Calculated properties

DFT (PBEsol) gives the band of the Si-O stretch of O bonded to Ru and Si (mixed with the Si-O stretch of OH bonded to Si; one mode per cell) at the reacting site after the step O-Ru(C5H5)* + HCOOH → O-Ru(O2CH)* + CpH (earlier: RuCp2 binds at O-H and loses Cp as CpH) on OH-terminated α-cristobalite SiO$_{2}$(101) with 4.9 single Si-OH groups per nm² (1.6 nm² per periodic cell) (remark: the product may have lower forms) an average length of the stretching bonds of 1.632 Å.